{"formula": "S6SrY4", "sg": "Cmcm", "xc": "DFT (r2SCAN)", "44 component of the elastic stiffness tensor in Voigt notation [GPa]": 30.4, "55 component of the elastic stiffness tensor in Voigt notation [GPa]": 34.6, "66 component of the elastic stiffness tensor in Voigt notation [GPa]": 62.5}
{"formula": "AgAuGa", "sg": "P-6m2", "xc": "DFT (r2SCAN)", "mean atoms-in-molecules (AIM) charge on Ag [e]": 0.13, "mean atoms-in-molecules (AIM) charge on Au [e]": -0.55, "mean atoms-in-molecules (AIM) charge on Ga [e]": 0.42}
{"formula": "TlAcMn2O6", "sg": "Imm2", "xc": "r²SCAN+U", "thallium 6s density of states at the Fermi energy per eV per thallium atom": 0.36, "thallium 6p density of states at the Fermi energy per eV per thallium atom": 0.030, "manganese 3d density of states at the Fermi energy per eV per manganese atom": 0.24, "actinium 6d density of states at the Fermi energy per eV per actinium atom": 0.015, "actinium 5f density of states at the Fermi energy per eV per actinium atom": 0.006, "oxygen 2p density of states at the Fermi energy per eV per oxygen atom": 0.13}
{"formula": "CaPd4In2Al", "sg": "R-3m", "xc": "DFT (r2SCAN)", "Im ε_inter at ħω = 0.5 eV": 73, "Im ε_inter at ħω = 0.75 eV": 22, "Im ε_inter at ħω = 1 eV": 13, "Im ε_inter at ħω = 1.25 eV": 12, "Im ε_inter at ħω = 1.5 eV": 11, "Im ε_inter at ħω = 2 eV": 8.3}
{"formula": "SbAsSe3", "sg": "P21/m", "xc": "r²SCAN+rVV10 shifted to the HSE06 gap", "n(589 nm) at 3° from the a axis": 3.87, "refractive index along the b axis at 589 nm": 4.17, "refractive index at 589 nm approximately along c*": 5.14}
{"formula": "Co4IrS8", "sg": "C2/m", "xc": "DFT (r2SCAN)", "net magnetization [Bohr magnetons per atom]": 0.0}
{"formula": "IrGa", "sg": "P213", "xc": "DFT (r2SCAN)", "ħω_p [eV]": 1.95, "√⟨v_F²⟩ [×10⁵ m/s]": 2.73, "figure of merit ρ_0λ [×10⁻¹⁶ Ω m²]": 38.4}
{"formula": "Cl10K4OW2", "sg": "I4/mmm", "xc": "r²SCAN + spin-orbit coupling", "magneto-crystalline anisotropy energy density K_MCA [MJ/m³]": -3.50, "magnetocrystalline anisotropy (MCA) [meV per magnetic atom]": -4.8}
{"formula": "Hf2Rh4ScZn", "sg": "R-3m", "xc": "DFT (r2SCAN)", "remark": "elastically unstable", "11 component of the elastic stiffness tensor in Voigt notation [GPa]": 250, "12 component of the elastic stiffness tensor in Voigt notation [GPa]": 172, "13 component of the elastic stiffness tensor in Voigt notation [GPa]": 134, "33 component of the elastic stiffness tensor in Voigt notation [GPa]": 281, "44 component of the elastic stiffness tensor in Voigt notation [GPa]": 13.9, "14 component of the elastic stiffness tensor in Voigt notation [GPa]": -41.9}
{"formula": "Al2Ba2S5", "sg": "C2/c", "xc": "r²SCAN+rVV10", "incompressibility [GPa]": 40}
{"formula": "C18H20Ag2N8", "sg": "P-1", "xc": "hybrid DFT (HSE06)", "calculated E_g (direct) [eV]": 3.75, "calculated band gap in the presence of spin-orbit coupling [eV]": 3.74}
{"formula": "C15HClF10N2O2", "sg": "Cmc21", "xc": "r²SCAN+rVV10", "heat of formation [eV atom⁻¹]": -0.7}
{"formula": "Sr2MgCuZn2", "sg": "Ibam", "xc": "DFT (r2SCAN)", "mean atoms-in-molecules (AIM) charge on Sr [e]": 1.25, "mean atoms-in-molecules (AIM) charge on Mg [e]": 1.15, "mean atoms-in-molecules (AIM) charge on Cu [e]": -0.58, "mean atoms-in-molecules (AIM) charge on Zn [e]": -1.53}
{"formula": "Cl6Fr2Po", "sg": "Fm-3m", "xc": "hybrid DFT (HSE06)", "calculated E_gap [eV]": 4.1}
{"formula": "Ca5LaIn6", "sg": "Cmmm", "xc": "DFT (r2SCAN)", "incompressibility [GPa]": 40}
{"formula": "Zr3Bi", "sg": "I-4", "xc": "DFT (r2SCAN)", "per-atom electron population of the occupied Zr(4d) states": 3.1, "centroid of the occupied Zr 4d PDOS (E_F = 0) [eV]": -1.37, "per-atom electron population of the occupied Bi(6s) states": 1.5, "centroid of the occupied Bi 6s PDOS (E_F = 0) [eV]": -11.81, "per-atom electron population of the occupied Bi(6p) states": 3.6, "centroid of the occupied Bi 6p PDOS (E_F = 0) [eV]": -3.60}
{"formula": "Pd2RhSc2Sn3Y", "sg": "Amm2", "xc": "DFT (r2SCAN)", "small-sphere absorption in water over the 400–700 nm range [μm²/μm³]": 12, "small-sphere absorption in water over the 700–1350 nm range [μm²/μm³]": 3.6}
{"formula": "AlGa2MgSr", "sg": "I-4m2", "xc": "DFT (r2SCAN)", "incompressibility [GPa]": 54}
{"formula": "Be3Fr2S4", "sg": "Ibam", "xc": "DFT (r2SCAN)", "effective mass of electrons [mₑ]": 0.48}
{"formula": "LaScSn", "sg": "I4/mmm", "xc": "DFT (r2SCAN)", "color coordinate L*": 73, "CIELAB a*": 2, "colour coordinate b*": 5, "C* (CIELAB color)": 5}
{"formula": "C13H14N2O6S", "sg": "P-1", "xc": "r²SCAN+rVV10", "heat of formation [eV atom⁻¹]": -0.4}
{"formula": "Au9In2Sr3", "sg": "Immm", "xc": "DFT (r2SCAN)", "small-sphere absorption in water over the 400–700 nm range [μm²/μm³]": 28, "small-sphere absorption in water over the 700–1350 nm range [μm²/μm³]": 4.1}
{"formula": "F6LiPtTl", "sg": "P-31c", "xc": "DFT (r2SCAN)", "avg. Bader vol. (Li) [Å^3]": 3.0, "avg. Bader vol. (Tl) [Å^3]": 31.7, "avg. Bader vol. (Pt) [Å^3]": 12.4, "avg. Bader vol. (F) [Å^3]": 15.3}
{"formula": "BCeCrO5", "sg": "C2/c", "xc": "hybrid DFT (HSE06)", "calculated E_g (direct) [eV]": 1.98}